Calculated properties

AFQMC on cohesion (against r²SCAN+rVV10) gives YCuTeS [P3m1] an AFQMC correction to the cohesive energy of -0.14 eV per atom. AFQMC on cohesion (against r²SCAN+rVV10) predicts that Ag2BiIO6 [R-3] has an AFQMC correction to the cohesive energy of -0.18 eV per atom. AFQMC on cohesion (against r²SCAN) predicts that CuAu-type CuInS2 has an AFQMC correction to the cohesive energy of 0.03 eV per atom. AFQMC on cohesion (against r²SCAN+rVV10) gives Rb2HgP [R-3m] an AFQMC correction to the cohesive energy of -0.13 eV per atom. AFQMC on cohesion (against r²SCAN) gives ZnBe3Se4 [P-43m] an AFQMC correction to the cohesive energy of -0.02 eV per atom. AFQMC on cohesion (against r²SCAN) predicts that BaZrN2 [P4/nmm] has an AFQMC correction to the cohesive energy of 0.01 eV per atom. AFQMC on cohesion (against r²SCAN) gives Mg3HgO4 [Pmn21] an AFQMC correction to the cohesive energy of -0.03 eV per atom. AFQMC on cohesion (against r²SCAN) gives CdZnO2 [P-4m2] an AFQMC correction to the cohesive energy of -0.03 eV per atom. AFQMC on cohesion (against r²SCAN) predicts that MgAl2SiN4 [Pmn21] has an AFQMC correction to the cohesive energy of 0.03 eV per atom. AFQMC on cohesion (against r²SCAN) predicts that MgBe8C3N2 [P-3m1] has an AFQMC correction to the cohesive energy of -0.24 eV per atom. AFQMC on cohesion (against r²SCAN) gives SrY2S4 [C2/m] an AFQMC correction to the cohesive energy of 0.10 eV per atom. AFQMC on cohesion (against r²SCAN) gives ZnGaPS [R3m] an AFQMC correction to the cohesive energy of 0.07 eV per atom. AFQMC on cohesion (against r²SCAN) gives LiAsN2 [I-42d] an AFQMC correction to the cohesive energy of 0.11 eV per atom. AFQMC on cohesion (against r²SCAN) gives YNb3O6 [P-62m] an AFQMC correction to the cohesive energy of 0.20 eV per atom. AFQMC on cohesion (against r²SCAN) gives KLiO2 [Cmme] an AFQMC correction to the cohesive energy of 0.01 eV per atom. AFQMC on cohesion (against r²SCAN) gives BaHg2(AsO4)2 [C2/m] an AFQMC correction to the cohesive energy of 0.01 eV per atom.